Computed values

c-BP, substitutional O on the P site, charge 0, 1 unpaired e⁻, defect conc. 1E20/cm³ by PBEsol (partly with r²SCAN force constants) + T-matrix and Boltzmann transport (remark: the same calculation in r2SCAN missed its lab check; leaves out scattering by the defect's spin or reorientation; from a small supercell, whose images affect the defect strongly) -> lattice thermal conductivity at 200 K 381 W/(m K), lattice thermal conductivity at 400 K 180 W/(m K), lattice thermal conductivity at 600 K 126 W/(m K)
4H-SiC, substitutional Sn on the C site, 4H, hex. C site, net charge +1, 1 unpaired spin, 1E+20 defects/cc, excl. free-carrier scattering, orientation avg. by HSE06 (partly with r²SCAN force constants) + T-matrix and Boltzmann transport (remark: the same calculation in r2SCAN missed its lab check on dopants that give free carriers; the defect's scattering is probably a little low; leaves out scattering by the defect's spin or reorientation; rough, as its electronic state depends on the k-points) -> lattice thermal conductivity at 200 K 170 W/(m K), lattice thermal conductivity at 400 K 96.9 W/(m K), lattice thermal conductivity at 600 K 72.7 W/(m K)
wurtzite GaN (space group P63mc), B on Ga's site, neutral, 1e20 defects/cm³, averaged over directions by HSE06 (partly with r²SCAN force constants) + T-matrix and Boltzmann transport (remark: the same calculation in r2SCAN missed its lab check; from a small supercell, whose images affect the defect strongly) -> lattice thermal conductivity at 200 K 248 W/(m K), lattice thermal conductivity at 400 K 117 W/(m K), lattice thermal conductivity at 600 K 78.9 W/(m K)
monoclinic HfO2 (space group P2_1/c), interstitial Ni atom, +2 charge state, 1 × 10²⁰ defects per cm³, excluding scattering by free carriers, isotropic average by HSE06 (partly with r²SCAN force constants) + T-matrix and Boltzmann transport (remark: the same calculation in r2SCAN missed its lab check on dopants that give free carriers; the defect's scattering is probably a little low; the host's anharmonic force constants fit less well than usual) -> lattice thermal conductivity at 200 K 17.1 W/(m K), lattice thermal conductivity at 400 K 8.60 W/(m K), lattice thermal conductivity at 600 K 5.95 W/(m K)
bixbyite In2O3, interstitial B atom, defect charge +3, concentration 1e20 cm⁻³, carrier-phonon scattering not included by r²SCAN + T-matrix and Boltzmann transport (remark: this method missed its lab check on dopants that give free carriers; the defect's scattering is probably a little low) -> lattice thermal conductivity at 200 K 14.5 W/(m K), lattice thermal conductivity at 400 K 7.64 W/(m K), lattice thermal conductivity at 600 K 5.44 W/(m K)
GaAs, interstitial Al atom, defect charge +3, concentration 1e20 cm⁻³, carrier-phonon scattering not included by PBEsol (partly with r²SCAN force constants) + T-matrix and Boltzmann transport (remark: the same calculation in r2SCAN missed its lab check on dopants that give free carriers; the defect's scattering is probably a little low) -> lattice thermal conductivity at 200 K 32.1 W/(m K), lattice thermal conductivity at 400 K 17.3 W/(m K), lattice thermal conductivity at 600 K 11.9 W/(m K)
corundum (Al2O3), substitutional Cl on the O site, +1 charge state, 1 × 10²⁰ defects per cm³, excluding scattering by free carriers, isotropic average by PBEsol (partly with r²SCAN force constants) + T-matrix and Boltzmann transport (remark: the same calculation in r2SCAN missed its lab check on dopants that give free carriers; the defect's scattering is probably a little low) -> lattice thermal conductivity at 200 K 55.3 W/(m K), lattice thermal conductivity at 400 K 22.5 W/(m K), lattice thermal conductivity at 600 K 14.8 W/(m K)
AlN, interstitial Mo atom, uncharged defects at 1E20/cm3, mean over crystal directions by PBEsol (partly with r²SCAN force constants) + T-matrix and Boltzmann transport (remark: the same calculation in r2SCAN missed its lab check; from a small supercell, whose images affect the defect strongly) -> lattice thermal conductivity at 200 K 151 W/(m K), lattice thermal conductivity at 400 K 90.8 W/(m K), lattice thermal conductivity at 600 K 67.7 W/(m K)
beta-Ga2O3 (space group C2/m), substitutional Pt on the Ga site, Ga_oct site, charge state +1, n_def = 1 × 10²⁰ cm⁻³, scattering by free carriers not included, isotropic average by r²SCAN + T-matrix and Boltzmann transport (remark: this method missed its lab check on dopants that give free carriers; the defect's scattering is probably a little low) -> lattice thermal conductivity at 200 K 26.1 W/(m K), lattice thermal conductivity at 400 K 12.3 W/(m K), lattice thermal conductivity at 600 K 8.14 W/(m K)
beta-Si3N4 (space group P6_3/m), substitutional Nb on the Si site, +1 charge state, 1 × 10²⁰ defects per cm³, excluding scattering by free carriers, isotropic average by r²SCAN + T-matrix and Boltzmann transport (remark: this method missed its lab check on dopants that give free carriers; the defect's scattering is probably a little low; may not be converged in the phonon mesh; this method makes the pure crystal's conductivity far too high) -> lattice thermal conductivity at 200 K 105 W/(m K), lattice thermal conductivity at 400 K 61.5 W/(m K), lattice thermal conductivity at 600 K 44.9 W/(m K)
GaP, substitutional Mg on the Ga site, defect charge -1, concentration 1e20 cm⁻³, carrier-phonon scattering not included by r²SCAN + T-matrix and Boltzmann transport (remark: this method missed its lab check on dopants that give free carriers; the defect's scattering is probably a little low) -> lattice thermal conductivity at 200 K 85.3 W/(m K), lattice thermal conductivity at 400 K 46.2 W/(m K), lattice thermal conductivity at 600 K 31.6 W/(m K)
rutile SnO2 (space group P4_2/mnm), substitutional Na on the Sn site, -3 charge state, 1 × 10²⁰ defects per cm³, excluding scattering by free carriers, isotropic average by HSE06 (partly with r²SCAN force constants) + T-matrix and Boltzmann transport (remark: the same calculation in r2SCAN missed its lab check on dopants that give free carriers; the defect's scattering is probably a little low; the change in the bonds probably reaches beyond the atoms calculated) -> lattice thermal conductivity at 200 K 49.0 W/(m K), lattice thermal conductivity at 400 K 25.6 W/(m K), lattice thermal conductivity at 600 K 17.5 W/(m K)
MgO, substitutional Sr on the Mg site, neutral point defects, number density 1·10²⁰ cm⁻³ by PBEsol (partly with r²SCAN force constants) + T-matrix and Boltzmann transport (remark: the same calculation in r2SCAN missed its lab check) -> lattice thermal conductivity at 200 K 56.4 W/(m K), lattice thermal conductivity at 400 K 30.2 W/(m K), lattice thermal conductivity at 600 K 20.2 W/(m K)
zincblende AlP, substitutional C on the P site, defect charge -1, concentration 1e20 cm⁻³, carrier-phonon scattering not included by PBEsol (partly with r²SCAN force constants) + T-matrix and Boltzmann transport (remark: the same calculation in r2SCAN missed its lab check on dopants that give free carriers; the defect's scattering is probably a little low) -> lattice thermal conductivity at 200 K 95.6 W/(m K), lattice thermal conductivity at 400 K 44.3 W/(m K), lattice thermal conductivity at 600 K 28.9 W/(m K)
AlAs, interstitial B atom, defect charge +1, concentration 1e20 cm⁻³, carrier-phonon scattering not included by r²SCAN + T-matrix and Boltzmann transport (remark: this method missed its lab check on dopants that give free carriers; the defect's scattering is probably a little low) -> lattice thermal conductivity at 200 K 42.8 W/(m K), lattice thermal conductivity at 400 K 26.1 W/(m K), lattice thermal conductivity at 600 K 19.2 W/(m K)
monoclinic ZrO2, O vacancy, three-coordinate oxygen site, charge state +2, defect density 1 × 10^20 cm^-3, without electron-phonon scattering, orientationally averaged by HSE06 (partly with r²SCAN force constants) + T-matrix and Boltzmann transport (remark: the same calculation in r2SCAN missed its lab check on dopants that give free carriers; the defect's scattering is probably a little low; the host's anharmonic force constants fit less well than usual; a lower structure may have been missed; this charge state may not be the stable one) -> lattice thermal conductivity at 200 K 14.3 W/(m K), lattice thermal conductivity at 400 K 7.35 W/(m K), lattice thermal conductivity at 600 K 5.25 W/(m K)